{"formula": "MoI2 adsorbed on the Mo(110) surface precovered with 6.2 × 10^14 O atoms/cm²", "case": "supercell area of 1.12 nm²", "xc": "optB88-vdW//rev-vdW-DF2", "remark": "the same calculation in rev-vdW-DF2 missed its lab check on clean surfaces; the layer rearranges into a higher form than its reference, and a lower one may exist; a bond is so stretched that an adsorbate may be little more than its pieces; an adsorbed state may be short-lived", "shift in adsorption energy vs. the clean surface (positive if weaker) [eV]": 1.28}
{"formula": "H2 on CH3-precovered Ru(0001) (6.9 CH3/nm²)", "case": "supercell area of 1.02 nm²", "xc": "optB88-vdW//rev-vdW-DF2", "remark": "the same calculation in rev-vdW-DF2 missed its lab check on clean surfaces; it may split as it lands", "shift in adsorption energy vs. the clean surface (positive if weaker) [eV]": 0.08}